Calculated properties

## gaseous ZnMe(NC4H8), name: methyl(pyrrolidino)zinc
binary-encounter-Bethe (BEB) theory on G0W0 levels//ωB97X-D3(BJ) results
remark: not checked against measurements
electron-impact total ionization cross section (TICS) at 50 eV: 18.4 Å²
electron-impact total ionization cross section (TICS) at 70 eV: 19.6 Å²
electron-impact total ionization cross section (TICS) at 100 eV: 19.3 Å²
electron-impact total ionization cross section (TICS) at 200 eV: 15.9 Å²
electron-impact total ionization cross section (TICS) at 500 eV: 9.76 Å²
electron-impact total ionization cross section (TICS) at 1000 eV: 6.07 Å²

## gaseous SiMe2I, name: iododimethylsilicon
binary-encounter-Bethe (BEB) theory on G0W0 levels//ωB97X-D3(BJ) results
remark: not checked against measurements
electron-impact total ionization cross section (TICS) at 50 eV: 15.6 Å²
electron-impact total ionization cross section (TICS) at 70 eV: 15.6 Å²
electron-impact total ionization cross section (TICS) at 100 eV: 14.5 Å²
electron-impact total ionization cross section (TICS) at 200 eV: 10.8 Å²
electron-impact total ionization cross section (TICS) at 500 eV: 6.01 Å²
electron-impact total ionization cross section (TICS) at 1000 eV: 3.57 Å²

## gaseous ZrCp(NH2)2, name: diamido(cyclopentadienyl)zirconium
binary-encounter-Bethe (BEB) theory on G0W0 levels//ωB97X-D3(BJ) results
remark: not checked against measurements
electron-impact total ionization cross section (TICS) at 50 eV: 23.2 Å²
electron-impact total ionization cross section (TICS) at 70 eV: 24.1 Å²
electron-impact total ionization cross section (TICS) at 100 eV: 23.2 Å²
electron-impact total ionization cross section (TICS) at 200 eV: 18.2 Å²
electron-impact total ionization cross section (TICS) at 500 eV: 10.6 Å²
electron-impact total ionization cross section (TICS) at 1000 eV: 6.37 Å²

## gaseous NiMe2(tmeda), name: dimethyl(tetramethylethylenediamine)nickel
binary-encounter-Bethe (BEB) theory on Hartree-Fock orbitals with an ωB97M-V threshold results
remark: not checked against measurements
electron-impact total ionization cross section (TICS) at 50 eV: 26.7 Å²
electron-impact total ionization cross section (TICS) at 70 eV: 29.0 Å²
electron-impact total ionization cross section (TICS) at 100 eV: 29.0 Å²
electron-impact total ionization cross section (TICS) at 200 eV: 24.1 Å²
electron-impact total ionization cross section (TICS) at 500 eV: 14.8 Å²
electron-impact total ionization cross section (TICS) at 1000 eV: 9.13 Å²

## gaseous Sc(NMe2)2(OH), name: bis(dimethylamido)(hydroxo)scandium
binary-encounter-Bethe (BEB) theory on Hartree-Fock orbitals with an ωB97M-V threshold results
remark: not checked against measurements
electron-impact total ionization cross section (TICS) at 50 eV: 19.7 Å²
electron-impact total ionization cross section (TICS) at 70 eV: 21.0 Å²
electron-impact total ionization cross section (TICS) at 100 eV: 20.7 Å²
electron-impact total ionization cross section (TICS) at 200 eV: 16.7 Å²
electron-impact total ionization cross section (TICS) at 500 eV: 9.92 Å²
electron-impact total ionization cross section (TICS) at 1000 eV: 6.04 Å²

## gaseous SiMe2(iPr), name: isopropyldimethylsilicon
binary-encounter-Bethe (BEB) theory on G0W0 levels//ωB97X-D3(BJ) results
remark: not checked against measurements
electron-impact total ionization cross section (TICS) at 50 eV: 18.8 Å²
electron-impact total ionization cross section (TICS) at 70 eV: 19.4 Å²
electron-impact total ionization cross section (TICS) at 100 eV: 18.5 Å²
electron-impact total ionization cross section (TICS) at 200 eV: 14.3 Å²
electron-impact total ionization cross section (TICS) at 500 eV: 8.15 Å²
electron-impact total ionization cross section (TICS) at 1000 eV: 4.89 Å²

## gaseous Y(EtCp)2, name: bis(ethylcyclopentadienyl)yttrium
binary-encounter-Bethe (BEB) theory on G0W0 levels//ωB97X-D3(BJ) results
remark: not checked against measurements
electron-impact total ionization cross section (TICS) at 50 eV: 40.8 Å²
electron-impact total ionization cross section (TICS) at 70 eV: 42.2 Å²
electron-impact total ionization cross section (TICS) at 100 eV: 40.3 Å²
electron-impact total ionization cross section (TICS) at 200 eV: 31.2 Å²
electron-impact total ionization cross section (TICS) at 500 eV: 18.0 Å²
electron-impact total ionization cross section (TICS) at 1000 eV: 10.9 Å²

## gaseous Pt(MeCp)Me3, name: trimethyl(methylcyclopentadienyl)platinum
binary-encounter-Bethe (BEB) theory on G0W0 levels//ωB97X-D3(BJ) results
remark: not checked against measurements
electron-impact total ionization cross section (TICS) at 50 eV: 31.8 Å²
electron-impact total ionization cross section (TICS) at 70 eV: 33.1 Å²
electron-impact total ionization cross section (TICS) at 100 eV: 32.0 Å²
electron-impact total ionization cross section (TICS) at 200 eV: 25.1 Å²
electron-impact total ionization cross section (TICS) at 500 eV: 14.6 Å²
electron-impact total ionization cross section (TICS) at 1000 eV: 8.84 Å²